formula  space group  case  theory  remark  result
restructured form of amorphous Al2O3 with OH, subsequently with OH swapped for Br at 0.9/nm²  -  recoil ejection of Br from the surface, Br atom 0.55 Å below the topmost atom, with 1 Br-Al bond to the surface, recoil along the outward surface normal, 1.11 nm² cell, 0 K  RPBE on r2SCAN geometries  not checked against measurements; a learned potential made the glass  E_removal (neutral Br to infinite separation, unrelaxed) 4.53 eV
second transition state in the aqueous cleavage of the B-N bond of B(NH2)2-NHB(NH2)2 (a cluster model of boron nitride) by HF2⁻  -  3 further explicit waters, etchant at 1 mol/L, associative path; at this point: H transfer  ωB97M-V/SMD//B3LYP-D4  -  WBI of the B–N bond to the leaving group 0.73; intrinsic atomic orbital partial charge on the central boron atom 0.84 e; intrinsic atomic orbital (IAO) charge of the departing nitrogen -0.78 e
amorphous phase of In-Ga-Zn-O with 3:1:1 cation stoichiometry  -  In atom (bonded to 6 O; 3.41 Å from the defect) at interstitial H (charge -1; as a hydroxyl; nearest metals Zn at 2.4 Å, In at 2.6 Å, Ga at 2.6 Å, In at 2.7 Å and In at 2.9 Å)  r2SCAN  such values missed their lab check, which had only other elements; a learned potential made the glass; metals trap two of the electrons, and in HSE06 such forms are almost never as stable as charge +1; includes a lasting rearrangement of the glass  ¹¹⁵In NQCC (C_Q) 340 MHz; η (EFG) 0.62
H3PO4-assisted hydrolysis of the Si–O bond in Si(OH)3-OSn(OH)3 (tin silicate cluster model) in aqueous solution  -  3 additional explicit water molecules, 1 M etchant, associative pathway, not the lowest path found  LC-ωPBE-D3(BJ)/SMD//B3LYP-D4  this method missed its lab check; the metal has fewer neighbors than in many solids, so may react far more easily than its film; the metal may hold too few waters; forms with a further bridge, which can be much lower, were left out  activation free energy at 25 °C (largest rise from the reactants or any earlier minimum) 67.0 kJ mol⁻¹
IrAl  Pm-3m  Ar migration by the interstitial mechanism, under 1 bar of Ar, as if the solution stayed dilute and no compound formed  RPBE + harmonic transition-state theory on rescaled r2SCAN geometries and vibrations  not checked against measurements; the real crystal is probably full of vacancies, unlike this ideal one; the small cell strains the interstitial, raising its energy; the small cell strains the saddle, raising its energy  log10 permeability in atoms/(m·s) at 100 °C -182.5; log10 permeability in atoms/(m·s) at 400 °C -94.3; log10 permeability in atoms/(m·s) at 800 °C -53.4
CuCl(110)  -  top Cu atom (originally bonded to 3 Cl) carrying 1 NMe2 (the surface has 1 Cl fewer), 1.60 nm² cell  r2SCAN+rVV10  the whole slab distorted, so it may not be the real surface  Bader charge q of the copper atom 0.58 e; net Bader charge of all ligands -0.41 e; outward displacement Δz of the copper atom 0.65 angstrom; d_min(Cu–surface) 2.13 angstrom; number of bonds still linking the Cu atom to the surface 1
β-Ga2O3  -  Os at the Ga position, on Ga bonded to 6 O at 2.00 Å on average, magnetization 2 μB per cell at charge +1 and 1 μB per cell at charge 0  HSE06  such energies were too low in their lab check  vertical electron photoionization energy of the defect in charge state 0 1.63 eV
V_As defect in the vicinity of the interface between HfO2 and the Ga-terminated (001) surface of GaAs  -  d = 7.6 Å from interface 1 on the GaAs side, upper GaAs (001) face with cation termination contacting HfO2, 4×Ga coordination  r2SCAN  one site in one model; the same calculation in HSE06 missed its lab check  effective correlation energy U_eff at charge state +2 -0.36 eV; effective correlation energy U_eff at charge state +1 1.02 eV; effective correlation energy U_eff at charge state 0 -0.06 eV
deposition of solid Rh from RhF6 vapor and 3/2 equiv of gaseous Al(CH3)3 with 3/4 Al(CH3)2F, 3/4 AlF3 and 3 CH3F as gas-phase byproducts  -  -  CCSD(T) with measured sublimation enthalpies  -  change in enthalpy on reaction, ΔH, at 298 K -13.04 eV
NiCl2* on Al/Ni-terminated NiAl(110) precovered with 3.2 CH3CH(CH2)CH3/nm²  -  surface cell area 0.94 nm²  rev-vdW-DF2  it may split as it lands  shortest interfacial Ni–Al bond, adsorbate Ni to surface Al 2.31 angstrom; shortest adsorbate-surface Ni-Ni bond length 2.58 angstrom; shortest interfacial Cl–Ni bond, adsorbate Cl to surface Ni 2.37 angstrom; d_Ni–Cl of the adsorbed species 2.15 angstrom
reaction Si3H8* → SiH3SiH2SiH2* + H* on Si-terminated MnP-type RhSi(011) (axes b < a < c) precovered with 4.4 CH2CHCH2 per nm²  -  surface cell area 1.58 nm²  harmonic transition-state theory on r2SCAN+rVV10//rev-vdW-DF2  the same calculation in rev-vdW-DF2 missed its lab check on clean surfaces' barriers; the layer rearranges into a higher form than its reference, and a lower one may exist  log10 of the rate constant of the forward reaction in s⁻¹ at 200 °C -4.4; log10 of the rate constant of the forward reaction in s⁻¹ at 300 °C -1.6; log10 of the rate constant of the forward reaction in s⁻¹ at 400 °C 0.4; log10(reaction probability per collision from the gas) at 300 °C, site blocking by the layer ignored -14.3
ferroelectric o-phase (Pca21) Hf0.5Zr0.5O2 (001) layer between two grounded Ta-terminated TaN (111) contacts  -  8 cation planes thick, ordered alloy, rock-salt TaN strained to fit the film, abrupt single-domain model, polarization counted from cubic fluorite, with 1/2 O removed for each outermost cation at its top interface, polarized toward the top interface, planes counted from the interface that the polarization points away from  r2SCAN+rVV10  not checked against measurements; an electrode reconstructed  out-of-plane polar displacement of cations relative to anions in cation layer 2 0.25 angstrom; out-of-plane polar displacement of cations relative to anions in cation layer 3 0.26 angstrom; out-of-plane polar displacement of cations relative to anions in cation layer 4 0.27 angstrom; out-of-plane polar displacement of cations relative to anions in cation layer 5 0.27 angstrom; out-of-plane polar displacement of cations relative to anions in cation layer 6 0.26 angstrom; out-of-plane polar displacement of cations relative to anions in cation layer 7 0.25 angstrom